Simulation summary

Crystal, Space group, System, Method, Remark, Theoretical energy band gap [eV], observed
rocksalt lead(II) selenide, -, "+1% equibiaxial strain in (111), other strain components zero", PW91, -, 0.27, "unstrained PbSe (halite, Fm-3m): band gap 0.26 eV (298 K)"
TaSi2C3, I-4m2, -, SCAN, -, 0.00, -
O7P2V, "P21, no. 4", -, DFT (PBE), doubtful: the gap is so narrow that the bands may be crossed or inverted, 0.06, -
Ge3N8Si3, "R-3m, no. 166", -, DFT (PBEsol), -, 2.58, -
AsIn4P3, "Cm, no. 8", "+1% equibiaxial strain in (010), other strain components zero", DFT (PBEsol), doubtful: the gap is so narrow that the bands may be crossed or inverted, 0.14, -
hafnia, "P42/nmc, no. 137", ε_biax = -1.5% in the (110) plane, TASK, -, 5.93, "unstrained HfO2 (monoclinic, P21/c): band gap 5.7 eV"
willemite-II silicon nitride, "I-43d, no. 220", ε_biax = +3% in the (001) plane, HSE06@PBE, -, 5.20, unstrained Si3N4 (amorphous): band gap 5.0 eV (stoichiometric)
Al2As5In2Sb, "R3m, no. 160", keeping the In2GaAl2As5 lattice, DFT (PBEsol), -, 0.00, -